First-principles data

Compound; Symmetry; Case; Functional; Remark; Electron work function [eV]
Cu(111) with 1/4 ML of substitutional Mo in the topmost layer; -; -; DFT-PBEsol; the added element's arrangement is assumed; 4.72
Mo; Im-3m; (3 2 -1) face, unreconstructed (110) vicinal; LDA on rescaled PBEsol geometries; not checked against measurements; 4.49